SnGe6C in P3m1, +2.25% uniaxial strain along [0001] by hybrid DFT (HSE06) → calculated band gap 0.00 eV
PbPd2Mn in Fm-3m, No. 225, +2.4% biaxial (001) strain at constant perpendicular cell length by hybrid DFT (HSE06) → calculated band gap 0.00 eV
SrGeCl in R-3m, No. 166 by DFT (PBEsol) → c44 8.05 GPa, Voigt-Reuss-Hill Poisson ratio ν_VRH 0.250, polycrystalline longitudinal sound velocity 2.848 km s⁻¹, polycrystalline shear wave velocity 1.644 km s⁻¹, Debye temperature from elastic constants 179.4 K
HgCu2GeS2Te2 in Fmm2, No. 42, +1.6% biaxial (010) strain at constant perpendicular cell length by DFT (PBEsol) → lowest q = 0 optical phonon frequency ν_opt (minus sign if imaginary) 23.97 1/cm
Al5Ag2 in C2/m, No. 12 by DFT (LDA) → volume per atom 16.0 Å^3/atom
SnPb3SeTe3 in P4/mmm, No. 123 by optB88-vdW → polycrystalline shear modulus in the Voigt-Reuss-Hill approximation 25.12 GPa, VRH Young's modulus 62.26 GPa, c11 72.71 GPa, c12 41.58 GPa, c13 6.33 GPa, c33 104.5 GPa
In3Cu2Sc in P6/mmm, No. 191 by DFT (r2SCAN) (remark: without LO-TO splitting) → top zone-centre optical mode 248 1/cm
Ga2Tl2S3Te in P3m1, No. 156 by rVV10 → c33 42.03 GPa, c44 7.19 GPa, Voigt-Reuss-Hill Poisson ratio ν_VRH 0.302
In3PAsSb in C222, No. 21 by CAM-B3LYP → calculated band gap 2.40 eV
SrAg2Al in R-3m by hybrid DFT (HSE06) (remark: doubtful: it includes the strain energy of another functional's geometry) → formation energy per atom -0.24 eV atom⁻¹
Mo2PbBaO8 in I-4, No. 82 by hybrid DFT (HSE06) (remark: doubtful: it includes the strain energy of another functional's geometry) → ΔH_mix relative to PbMoO4 (I41/a) and BaMoO4 (I41/a) 5.380 meV/atom
ordered AlSb0.75As0.25 in P-43m, No. 215 by DFT (r2SCAN) → electron band mass 0.19 m₀
Ag10PtAu in Fmmm, +3% biaxial strain in the (100) plane by DFT (r2SCAN) (remark: without LO-TO splitting) → top zone-centre optical mode 172 1/cm
vanadium tetraphosphide in C2/m, No. 12 by HISS → calculated band gap 0.00 eV
Al3PtTi2 in Cmmm, No. 65 by DFT (PBEsol) → N(E) within ~0.2 eV of EF 0.674 states/eV per atom, polycrystalline shear modulus in the Voigt-Reuss-Hill approximation 76.96 GPa, VRH Young's modulus 196.1 GPa, intraband plasma frequency ωp (isotropic average) 3.726 eV, orientationally averaged ρλ figure of merit 13.03 10⁻¹⁶ Ω m², Voigt-Reuss-Hill Poisson ratio ν_VRH 0.274
palladium(II) selenide in P42/mmc, No. 131, at p = 3 GPa by DFT (PBEsol) → basal-plane ρλ 77.29 10⁻¹⁶ Ω m², out-of-plane (c-axis) ρλ product 39.12 10⁻¹⁶ Ω m²